Computed values

(010) Ga3P2As surface (Cc, No. 9), 17.5 Å film
functional: LDA
calculated direct band gap: 1.175 eV

(11-20) YSiO surface (R-3m, No. 166), 5.6 Å film
functional: HISS
calculated direct band gap: 0.403 eV

CaAgSb (calcium silver antimonide) (Pnma, No. 62), (010) surface plane, 6.8 Å film
functional: HSE12
calculated direct band gap: 1.048 eV

(11-20) Ga5NP3As surface (R3m, No. 160), 3.8 Å film
functional: HSE
calculated direct band gap: 3.000 eV

HPbOI (C2/m, No. 12)
functional: rVV10
calculated direct band gap: 2.072 eV

Ca2PtO4 (calcium platinum oxide) (Pbam, No. 55)
functional: HISS+SOC
calculated direct band gap: 4.193 eV

(010) ordered Sn0.5Ge0.5Se0.5Te0.5 surface (Cc, No. 9), 12.6 Å film
functional: HISS
calculated direct band gap: 0.963 eV

BaAg2GeS4 (I222), (100) surface, 10.0 Å film
functional: r²SCAN
remark: doubtful: a label or description may not fit the structure that was computed
calculated direct band gap: 1.482 eV

(11-20) ordered Ba0.5Sr0.5ZnSi0.5Sn0.5 surface (P3m1, No. 156), 4.4 Å film
functional: r²SCAN
calculated direct band gap: 0.808 eV

(010) ordered Cd0.75Zn0.25S0.75Se0.25 surface (Cm, No. 8), 10.2 Å film
functional: HISS
calculated direct band gap: 3.130 eV

(11-20) Sr2CN2F2 surface (P-3m1, No. 164), 4.0 Å film
functional: HSE
calculated direct band gap: 4.064 eV

(010) ordered Cd0.25Zn0.75S0.5Se0.5 surface (Cm, No. 8), 9.9 Å film
functional: GGA-PBEsol
calculated direct band gap: 1.835 eV

(010) ordered K0.5Na0.5TlO surface (Cm, No. 8), 3.5 Å film
functional: HISS
calculated direct band gap: 2.729 eV

(100) LaSeCl surface (Pnma, No. 62), 7.5 Å film
functional: HISS
calculated direct band gap: 3.000 eV

TaMoReS6 (tantalum molybdenum rhenium sulfide) (Cm, No. 8), 2D slab, 2 layers
functional: r2SCAN+D3(BJ)
calculated direct band gap: 1.258 eV

ordered GaSe0.5S0.5 (Imm2, No. 44), 2D slab, 2 layers
functional: vdW-DF2
calculated direct band gap: 1.919 eV